Computed values

When Cu3P11 in Cm is calculated with DFT-r2SCAN, the C44 is 49.6 GPa, the C55 is 60.5 GPa, the C66 is 57.9 GPa, the C15 is 12.0 GPa, the C25 is -12.6 GPa and the C35 is 18.7 GPa.
When Tl2CdGeTe4 in I-42m is calculated with r2SCAN+rVV10 and r2SCAN, the C11 is 38.8 GPa, the C12 is 20.0 GPa, the C13 is 17.7 GPa, the C33 is 60.9 GPa, the C44 is 13.9 GPa and the C66 is 13.2 GPa.
We ran r2SCAN+U and HSE06 on MnPtSbO6 in Pc and found that its C11 is 246 GPa, its C12 is 184 GPa, its C13 is 181 GPa, its C22 is 242 GPa, its C23 is 180 GPa and its C33 is 431 GPa.
We ran r2SCAN and HSE06 on La3MnInS7 in P63 and found that its C11 is 99.9 GPa, its C12 is 32.7 GPa, its C13 is 40.9 GPa, its C33 is 64.3 GPa and its C44 is 31.3 GPa.